DFT results

A substitutional Zn impurity at the Sn site (Zn<sub>Sn</sub>) in rutile stannic oxide (space group #136) (charge 0, spin 1, about C2v symmetry, nucleus: Sn with 6 O at 2.01 to 2.08 Å, 4.71 Å from the atom with the most spin, mean of 2 alike) was studied in HSE06 (remark: a lower, rearranged state exists; the isotropic part lacks core polarization), where its principal ¹¹⁹Sn hyperfine coupling constant of smallest magnitude equals 6.92 MHz, its intermediate-magnitude principal component of the tin-119 hyperfine interaction equals 7.04 MHz and its tin-119 hyperfine tensor eigenvalue with the largest absolute value equals 7.40 MHz.